DFT results

Within r²SCAN, a slab model of the (11-20) surface of SrAu$_2$AgAl$_2$ (~9 Å thick) is found to have an electron work function of 4.03 eV.